DFT results

amorphous SiO2 surface carrying 4.1 × 10¹⁴ OH/cm², band of the bend of OH bonded to Si (mixed with the Si-O stretch of OH bonded to Si; motion of the slab's own bonds; the 3rd highest in wavenumber of 3 such; one mode per cell) at the reacting site before the step O-H* + Si(nPr)(OMe)3 → O-Si(nPr)(OMe)2* + MeOH, A_cell = 1.5 nm²; GGA-PBEsol (remark: not checked against measurements; one small patch, and a learned potential made the glass; less sure, as it couples to atoms that were held; rough, from few k-points); infrared intensity (per cell, summed over both in-plane directions): 360 km/mol
gas-phase reaction AlEt3 → AlHEt2 + C2H4; ωB97M(2)//PBE0-D3(BJ) (remark: the same calculation in ωB97M-V missed its lab check); activation enthalpy at 298 K (one step): 128.3 kJ/mol
atomic Mg incorporated interstitially in silicon-rich a-SiN:H ([H] = 13 at.%), net charge +1, mean of per-cell minimum-energy sites; r2SCAN meta-GGA (remark: this method missed its lab check; the glass is a bond-switching model; charge or spin leaves the guest in some cells; the guest binds to a flaw of the glass in some cells); distance from Mg to its nearest atom: 2.03 Å
rhombohedral LaAlO3 [R-3c], interstitial Ti; DD-RSH-CAM; distance from the Ti atom to its nearest neighbour, O (charge +2): 1.90 Å; distance from the Ti atom to its nearest neighbour, O (charge +1): 2.01 Å; distance from the Ti atom to its nearest neighbour, O (charge 0): 2.02 Å
BN [F-43m], Bi on N's site at the coherent twin boundary on (111), a rotation twin, charge 0; HSE06 on r2SCAN geometries (remark: not checked against measurements); segregation energy (on the site nearest the fault plane, negative if bound): -0.398 eV
the gas-phase dissociation α-terpinene⁺ → C9H13 (SMILES C[CH]C1=CC=C(C)CC1) + CH3⁺, parent molecule: 1-isopropyl-4-methyl-1,3-cyclohexadiene; ωB97M-V//ωB97X-D3(BJ) (remark: not checked against measurements); dissociation energy at 0 K: 5.34 eV
pristine Si0.5Ge0.5(100) with tilted dimers in a p(2×2) arrangement, SiCl4 adsorbed, slab cell with a surface area of 1.22 nm²; r2SCAN+rVV10 (remark: one random arrangement of the alloy); shortest distance from the molecule's Cl to the surface's Si: 3.36 Å
aqueous-phase silicon–oxygen bond scission by HF with H3O⁺ participation in silicon oxynitride modeled as the Si(NH2)2(OH)-OSiH3 cluster, associative mechanism, 3 additional explicit waters, preformed etchant complex at 1 mol/L; r2SCAN-D4/SMD//B3LYP-D4 (remark: this method missed its lab check); Gibbs energy of the third intermediate relative to the separated reactants (adduct, 25 °C): -109.3 kJ/mol; Gibbs energy of the fourth intermediate relative to the separated reactants (adduct, 25 °C): -87.5 kJ/mol; Gibbs energy of the fifth intermediate relative to the separated reactants (adduct, 25 °C): -86.2 kJ/mol; Gibbs energy of the sixth transition state relative to the separated reactants (Si-O breaks, 25 °C): -74.3 kJ/mol; Gibbs energy of the product complex relative to the separated reactants (25 °C): -102.2 kJ/mol